First-principles data

Formula & System & Theory & Remark & Result \\
\hline
SiO$_2$/Si$_{0.75}$Ge$_{0.25}$(110) strained to Si & O atom (bonded to 1 P at 1.61 Å and 1 Si at 1.63 Å with an angle of 152°; bonded to the added P; 1.8 Å into the amorphous SiO2 from the interface) at a Si dangling bond (backed by two O and one Si) with P in place of the Si (charge 0; 1.5 Å into the amorphous SiO2 from the interface) in a stack & r²SCAN ΔSCF on HSE06 geometries & atoms' shifts narrowly missed their lab check; one small model of the interface & ΔBE(O 1s) vs. the interior mean of defect-free amorphous SiO$_2$ -0.57 eV \\
GaAs & point defect Ti$_\text{i}$, M$_{tot}$ = 2 μ_B at q = +2, M$_{tot}$ = 3 μ_B at q = +1 & DFT (r2SCAN) & such barriers missed their lab check, and real ones can be far lower & E$_b$,n (classical, CC diagram, q = +2 before capture) 0.71 eV; Marcus barrier height for electron trapping at the defect with charge +2 0.69 eV; nonradiative hole capture barrier in the Marcus approximation, charge state +1 before capture 0.10 eV \\